Simulation summary

Task: estimate the DFT-LDA result for RuIrCuAl (P4mm) (remark: doubtful: it includes the strain energy of another functional's geometry).
Answer: formation energy -0.18 eV/atom

Q: What does DFT (PBEsol) give for NaPSe3 (P-1)?
A: The formation energy is -0.41 eV/atom.

Q: What does PET-OMat-S+D3(BJ) (machine-learned potential) give for an isolated sheet of ZrSHBr (R3m, No. 160) (1 layer)?
A: The formation energy is -1.34 eV/atom.

Q: What does r2SCAN meta-GGA give for ScNiSn (P-62m, No. 189)?
A: The formation energy is -0.66 eV/atom.

Task: estimate the SG4 result for Sc3AsSe (P21/m, No. 11).
Answer: formation energy -1.24 eV/atom

Task: estimate the SevenNet-l3i5+D3(BJ) (machine-learned potential) result for Rb4KF5 (I4/mmm, No. 139).
Answer: formation energy -2.81 eV/atom

Task: estimate the PET-OMat-S (machine-learned potential) result for YNi4Sn6 (I-42m).
Answer: formation energy -0.29 eV/atom

Q: What does DFT-LDA give for Sb4AsPTeS3 (Cm, No. 8) (remark: doubtful: it includes the strain energy of another functional's geometry)?
A: The formation energy is -0.17 eV/atom.

Q: What does PET-OMAD-S (machine-learned potential) give for AgTaSe2S (Cmc21)?
A: The formation energy is -0.60 eV/atom.

Task: estimate the r2SCAN meta-GGA result for Cu2Ga6As3PTe4 (Fmm2, No. 42).
Answer: formation energy -0.39 eV/atom

Task: estimate the HSE06 hybrid DFT result for Hf5TiTe6 (P-62m, No. 189).
Answer: formation energy -0.81 eV/atom

Task: estimate the r2SCAN meta-GGA result for UGeO4 (I41/a, No. 88) (remark: doubtful: it includes the strain energy of another functional's geometry).
Answer: formation energy -2.77 eV/atom

Task: estimate the rVV10 result for MgGeF4 (P1).
Answer: formation energy -2.92 eV/atom

Task: estimate the r2SCAN meta-GGA result for Nb2SnPb3 (Fdd2, No. 43).
Answer: formation energy 0.04 eV/atom

Q: What does HSE06 hybrid DFT give for YNiZn3 (P21/m, No. 11) (remark: doubtful: it includes the strain energy of another functional's geometry)?
A: The formation energy is -0.30 eV/atom.

Q: What does HSE06 hybrid DFT give for Mg4Ag6InHg (P2/m)?
A: The formation energy is -0.19 eV/atom.

Task: estimate the SevenNet-0 (machine-learned potential) result for NiSbTe (P213, No. 198).
Answer: formation energy -0.25 eV/atom

Task: estimate the HSE06 hybrid DFT result for Nb5Cr4Fe (P4/mmm) (remark: doubtful: it includes the strain energy of another functional's geometry).
Answer: formation energy 0.34 eV/atom

Q: What does LAK give for HfZrTiPtAu2Al3 (Pm, No. 6) (remark: doubtful: it includes the strain energy of another functional's geometry)?
A: The formation energy is -0.76 eV/atom.

Q: What does DFT (PBEsol) give for Cd2Pb2P3Sb (C2, No. 5)?
A: The formation energy is 0.14 eV/atom.

Q: What does TPSS give for Zr6SiGe5 (C2) (remark: doubtful: it includes the strain energy of another functional's geometry)?
A: The formation energy is -0.90 eV/atom.

Q: What does r2SCAN meta-GGA give for Sc3Ga (Pm-3m, No. 221)?
A: The formation energy is -0.34 eV/atom.

Q: What does r2SCAN+rVV10 give for NaTl2CrCl6 (P-3m1, No. 164) (remark: doubtful: it includes the strain energy of another functional's geometry)?
A: The formation energy is -1.55 eV/atom.

Task: estimate the SevenNet-0 (machine-learned potential) result for Pd2Co2Ni2Ge3 (Amm2).
Answer: formation energy -0.35 eV/atom

Task: estimate the r2SCAN+rVV10 result for SrGe2IBr5 (Cm, No. 8).
Answer: formation energy -1.30 eV/atom

Q: What does rSCAN give for ScAu3 (Pmmn, No. 59) (remark: doubtful: it includes the strain energy of another functional's geometry)?
A: The formation energy is -0.68 eV/atom.

Task: estimate the DFT (PBEsol) result for RhCo (P4/mmm, No. 123).
Answer: formation energy 0.09 eV/atom

Task: estimate the PET-OMat-S+D3(BJ) (machine-learned potential) result for BaAg2SnS2Se2 (C2, No. 5).
Answer: formation energy -0.79 eV/atom

Task: estimate the DFT (PBEsol) result for CsPbBr3 (Cmcm).
Answer: formation energy -1.42 eV/atom

Q: What does HSE06+D3(BJ) give for Bi2IBr5 (P1, No. 1)?
A: The formation energy is -0.95 eV/atom.

Task: estimate the SCAN result for InGaB4As6 (Cm, No. 8) (remark: doubtful: it includes the strain energy of another functional's geometry).
Answer: formation energy 0.00 eV/atom

Task: estimate the WC result for ZnSnO3 (R32) (remark: doubtful: it includes the strain energy of another functional's geometry).
Answer: formation energy -1.58 eV/atom